Computed values

Compound, Symmetry, lab value, Theory, Result
RuNi₃Ca₂Si₄, P-4m2, -, r²SCAN, interband ε2 (3 eV) 9.3; interband ε2 (5 eV) 7.4
Ir₈Rh₂V, C2/m, -, r²SCAN, mean interband ε2 from 800 to 2500 nm 103
ZnGeN₂, P2₁/c, -, r²SCAN, distance to the next valence band 0.00 eV
AlMoGe, P3₂12, -, r²SCAN, interband ε2 (0.5 eV) 21; interband ε2 (0.75 eV) 11; interband ε2 (1 eV) 18; interband ε2 (1.25 eV) 15; interband ε2 (1.5 eV) 18; interband ε2 (2 eV) 15
Ag₂Cu₃Pd₄, C2/m, -, r²SCAN, mean Bader basin volume (Pd) 16.0 Å³; mean Bader basin volume (Cu) 11.7 Å³; mean Bader basin volume (Ag) 15.2 Å³
ZnAgPd₆, C2/m, -, r²SCAN, absorption of a small sphere in water (400 to 700 nm) 18 μm²/μm³; absorption of a small sphere in water (700 to 1350 nm) 4.1 μm²/μm³
PbNa, I4₁/acd, "formation enthalpy -11 kcal/mol, or -0.239 eV/atom (298 K)", r²SCAN, energy above hull 0.0 meV/atom; cohesive energy 2.22 eV/atom; density 6.11 g/cm³; formation energy with spin-orbit coupling -0.298 eV/atom
Pt₆TiMg₅, Immm, -, r²SCAN, mean Bader basin volume (Mg) 5.2 Å³; mean Bader basin volume (Ti) 9.0 Å³; mean Bader basin volume (Pt) 25.2 Å³